DFT results

crystal & system & method & remark & result \\
\hline
amorphous GaZnO_x (Ga/Zn = 5/1) & Ga atom (bonded to 4 O at 1.79 to 1.86 Å), melt-quench model no. 7, without defects & r²SCAN with semicore states & such values missed their lab check; a learned potential made the glass & quadrupole coupling C_Q of ⁷¹Ga -16.3 MHz \\
amorphous InGaO_x (In/Ga = 1/2) & Ga atom (bonded to 4 O at 1.81 to 1.89 Å), melt-quench model no. 7, without defects & r²SCAN with semicore states & such values missed their lab check; a learned potential made the glass & quadrupole coupling C_Q of ⁷¹Ga 21.8 MHz \\
amorphous InGaZnO_x (In/Ga/Zn molar ratio 1/4/1) & Ga atom (bonded to 4 O; 3.79 Å from the defect) at interstitial H (charge -1; as H on metal; nearest metals In at 1.8 Å, In at 3.0 Å, Ga at 3.1 Å, Ga at 3.2 Å and Ga at 3.2 Å) & HSE06 on r²SCAN geometries & such values missed their lab check; a learned potential made the glass; usually not the lowest form at this charge; includes a lasting rearrangement of the glass; the sign means little, as η is near 1 & quadrupole coupling C_Q of ⁷¹Ga -20.0 MHz \\
amorphous GaZnO_x (Ga/Zn = 2/1) & Ga atom (bonded to 4 O; 3.27 Å from the defect) at an O vacancy (charge +2; the missing O was bonded to 2 Ga and 1 Zn; nearest metals Zn at 2.4 Å, Ga at 2.5 Å, Ga at 2.8 Å, Ga at 2.9 Å and Zn at 3.3 Å) & HSE06 on r²SCAN geometries & such values missed their lab check; a learned potential made the glass & quadrupole coupling C_Q of ⁷¹Ga -14.3 MHz \\
amorphous Ga2O3 & Ga atom (bonded to 4 O; 3.46 Å from the defect) at an O vacancy holding one H (charge -1; as H on metal; the missing O was bonded to 3 Ga; nearest metals Ga at 1.5 Å, Ga at 1.7 Å, Ga at 2.0 Å, Ga at 3.1 Å and Ga at 3.3 Å) & DFT-r2SCAN & such values missed their lab check; a learned potential made the glass; metals trap two of the electrons; the sign means little, as η is near 1 & quadrupole coupling C_Q of ⁷¹Ga -17.9 MHz; field-gradient asymmetry η 0.95 \\
amorphous In-Ga-Zn oxide (In:Ga:Zn = 2:3:1) & Ga atom (bonded to 5 O; to 4 O without the defect; 2.44 Å from the defect) at interstitial H (charge -1; as a hydroxyl; nearest metals Ga at 2.4 Å, Zn at 2.6 Å, In at 2.8 Å, Ga at 3.0 Å and Ga at 3.1 Å) & LAK on r²SCAN geometries & such values missed their lab check; a learned potential made the glass; metals trap two of the electrons, and in HSE06 such forms are almost never as stable as charge +1; includes a lasting rearrangement of the glass; the sign means little, as η is near 1 & quadrupole coupling C_Q of ⁷¹Ga 26.1 MHz \\
amorphous InGaO_x (In/Ga = 1/5) & Ga atom (bonded to 5 O; to 4 O without the defect; 2.90 Å from the defect) at interstitial H (charge -1; as a hydroxyl; nearest metals Ga at 2.6 Å, In at 2.7 Å, Ga at 2.8 Å, Ga at 2.9 Å and Ga at 3.2 Å) & LAK on r²SCAN geometries & such values missed their lab check; a learned potential made the glass; metals trap two of the electrons, and in HSE06 such forms are almost never as stable as charge +1; includes a lasting rearrangement of the glass & quadrupole coupling C_Q of ⁷¹Ga 18.6 MHz \\
amorphous InGaZnO_x (In/Ga/Zn molar ratio 3/2/1) & Ga atom (bonded to 4 O; 2.92 Å from the defect) at interstitial H (charge -1; as H on metal; nearest metals Ga at 1.6 Å, Ga at 2.9 Å, In at 3.0 Å, Zn at 3.5 Å and Ga at 3.5 Å) & DFT-r2SCAN & such values missed their lab check; a learned potential made the glass; usually not the lowest form at this charge; the sign means little, as η is near 1 & quadrupole coupling C_Q of ⁷¹Ga 15.8 MHz; field-gradient asymmetry η 0.93 \\
amorphous GaZnO_x (Ga/Zn = 1/1) & Ga atom (neighbours O at 1.82, 1.85 and 1.94 Å; H at 1.63 Å; nearest metal Ga at 2.92 Å; 1.63 Å from the defect) at an O vacancy holding two H (charge 0; as two H on metals; the missing O was bonded to 2 Ga and 1 Zn; nearest metals Ga at 1.8 Å, Zn at 2.0 Å, Zn at 3.0 Å, Zn at 3.1 Å and Ga at 3.2 Å) & HSE06 on r²SCAN geometries & such values missed their lab check; a learned potential made the glass; includes a lasting rearrangement of the glass & quadrupole coupling C_Q of ⁷¹Ga 15.6 MHz; field-gradient asymmetry η 0.49 \\